[PBEsol on r2SCAN geometries] OsAl (space group Pm-3m), dissolved Hf, rich limits set by the pure elements or spontaneous vacancies, ignoring other compounds (remark: the same calculation in r2SCAN missed its lab check; this route is in doubt): activation energy for Os-vacancy-mediated diffusion at equilibrium under Os-rich conditions, referenced to the most stable site = 5.53 eV, activation energy for Os-vacancy-mediated diffusion at equilibrium under Al-rich conditions, referenced to the most stable site = 3.64 eV